First-principles data

compound & symmetry & system & theory & remark & substitution energy [eV] \\
\hline
monoclinic ordered Mg$_{0.25}$Cd$_{0.5}$Zn$_{0.25}$O & Cm & $\mathrm{Al_{Mg}}$ (site 1 of 2), 1/4 substitution & PBEsol+D3(BJ) & doubtful: it includes the strain energy of another functional's geometry & -0.81 \\